[PBEsol+D3] monoclinic Au4Ag3In2 (001) surface (#12), 8.4 Å film (remark: doubtful: it includes the strain energy of another functional's geometry): surface energy = 1.7 J/m²
[HSE06] trigonal Au2Cu2Sn3Bi (11-20) surface (#156), 4.3 Å film (remark: doubtful: it includes the strain energy of another functional's geometry): surface energy = 0.6 J/m²
[r2SCAN] RbSrCl2Br (P4/mbm), (100) surface, 7.6 Å film: surface energy = 0.2 J/m²
[PBEsol] orthorhombic Pd8AuSn2 (001) surface (#71), 17.9 Å film: surface energy = 1.6 J/m²